## amorphous In-Ga-O with In:Ga = 1:5, Ga atom (bonded to 4 O; 3.22 Å from the defect) at interstitial H (charge +1; as a hydroxyl; nearest metals Ga at 2.3 Å, Ga at 2.5 Å, Ga at 2.6 Å, Ga at 3.0 Å and Ga at 3.2 Å)
r2SCAN results
remark: not checked against measurements; a learned potential made the glass; without the cell's charged background, about 0.2 eV higher per unit of positive charge; with the core hole its sign may differ
initial-state Ga 1s binding energy relative to the average for gallium in the defect-free film: -0.35 eV
Ga 1s BE shift (initial state only, same atom, defective minus pristine): 0.37 eV

## hafnium zirconate (Pc), substitutional Ti on the Hf site neighboring substitutional Y on the Zr site, polar orthorhombic phase, Hf and Zr in alternate (001) planes, charge 0, spin 1/2, about C1 symmetry, nucleus: O with 1 Ti at 1.93 Å, 1 Zr at 2.29 Å and 1 Hf at 2.46 Å, 2.23 Å from the atom with the most spin
r²SCAN on HSE06 geometries results
remark: a lower, rearranged state exists; in a test radical the isotropic part was over 25% off the all-electron value
¹⁷O A$_{iso}$: -74.8 MHz
anisotropic ¹⁷O hyperfine coupling constant b (A∥ = a + 2b): -73.8 MHz

## α-Al$_{2}$O$_{3}$ (0001) (hydroxylated, bridging OH: 15.3 nm⁻²), surface O atom (bonded to H and 2 Al, and to Ti of the adsorbate; donating an H bond to O; 0.2 Å above the adsorbate-free surface's top heavy atom) beside intact adsorbed Ti(OEt)4, coverage 0.73 per nm²
r²SCAN on r²SCAN+rVV10 geometries results
net Bader charge of the oxygen atom in the ground state: -1.47 e
Bader charge of O with the core hole (hole charge included): -0.91 e

## amorphous phase of In-Ga-Zn-O with 3:1:1 cation stoichiometry, O atom (neighbours Ga at 1.86 Å (which has 4 O), In at 2.14 Å (6 O), Zn at 2.15 Å (5 O), In at 2.17 Å (6 O)), defect-free, quenched sample 8, 1 eV broadening, energy scale calibrated to ZnO's measured peak
r²SCAN with a full core hole results
remark: not checked against measurements; a learned potential made the glass
oxygen K-edge photoabsorption cross section at peak 1 of 2: 1.03 Mb
cross section at the 2nd of 2 maxima in the O K-edge NEXAFS: 0.95 Mb